According to r²SCAN, trigonal ordered Pb2MgSe2.5Te0.5 (P-3m1, trigonal) (+2.4% biaxial (11-20) strain at constant perpendicular cell length) has a CBM effective mass of 0.28 m_0.
At the LDA level, Mg2TaN3 (C2/c) (+1.5% uniaxial strain along [010]) shows a CBM effective mass of 0.58 m_0.
According to LDA, cubic Xe (Fm-3m, cubic) (at p = 4.5 GPa) has a CBM effective mass of 0.44 m_0.
At the r²SCAN level, rhombohedral AgAu3Al4O8 (R-3m, rhombohedral) shows a CBM effective mass of 0.63 m_0.
According to MGGAC, orthorhombic Al4CO4 (Cmc21, orthorhombic) (sheared by +4.5% between the [010] and [100] axes) has a CBM effective mass of 0.41 m_0.
At the rev-vdW-DF2 level, monoclinic PS2 (C2/m, monoclinic) shows a CBM effective mass of 0.41 m_0.
According to PBEsol, Li2CrBr4 (C2/m) (+1.6% biaxial strain in the (010) plane, other dimensions held) has a CBM effective mass of 1.20 m_0.
According to SCAN, triclinic GaSe2 (P1, triclinic) (under uniaxial strain of +2.4% in the [100] direction) has a CBM effective mass of 0.24 m_0.
At the WC level, hexagonal ScGaO3 (P63/mmc, hexagonal) shows a CBM effective mass of 0.27 m_0.
At the rVV10 level, C8H8Br4 (P21/c) (remark: doubtful) shows a CBM effective mass of 2.24 m_0.
At the SCAN level, trigonal CdNi2Br6 (P-31m, trigonal) (remark: doubtful) shows a CBM effective mass of 1.95 m_0.
At the LDA level, tetragonal KCuC2 (P4/mmm, tetragonal) shows a CBM effective mass of 0.56 m_0.
According to HSE06, orthorhombic Tl2PdF3Br (Amm2, orthorhombic) (sheared by +4.5% between the [001] and [100] axes) has a CBM effective mass of 0.83 m_0.
At the PBEsol level, Sr3V2O8 (R-3m) (+2% biaxial strain in the (10-10) plane, other dimensions held) (remark: doubtful) shows a CBM effective mass of 2.00 m_0.
At the WC level, Cs2LiScCl6 (Fm-3m) (remark: doubtful) shows a CBM effective mass of 2.54 m_0.
According to LDA, trigonal HgInTeI (P3m1, trigonal) (+1.6% biaxial (0001) strain at constant perpendicular cell length) has a CBM effective mass of 0.13 m_0.
At the LDA level, trigonal InSeI (P3m1, trigonal) (same cell size and shape as InSeBr) shows a CBM effective mass of 0.33 m_0.
At the PBEsol level, tetragonal CsSn2Br5 (I4/mcm, tetragonal) (under uniaxial strain of -3% in the [110] direction) (remark: doubtful) shows a CBM effective mass of 0.40 m_0.
According to r²SCAN, monoclinic GaAl6NAs6 (Cm, monoclinic) (under uniaxial strain of +2.4% in the [100] direction) has a CBM effective mass of 0.16 m_0.
According to HSE06, monoclinic C4H7BrINTe2 (Cc, monoclinic) (remark: doubtful) has a CBM effective mass of 3.97 m_0.
At the SCAN level, orthorhombic MgPbS2 (Pmc21, orthorhombic) shows a CBM effective mass of 0.65 m_0.
According to PBEsol, tetragonal ordered PbMgS0.5Se1.5 (P4mm, tetragonal) (at p = 3 GPa) has a CBM effective mass of 0.23 m_0.
According to mBEEF, trigonal Li2SrO2 (P-3m1, trigonal) has a CBM effective mass of 0.77 m_0.
According to PBEsol, tetragonal Ba5Bi2OSe (P4/mmm, tetragonal) has a CBM effective mass of 0.16 m_0.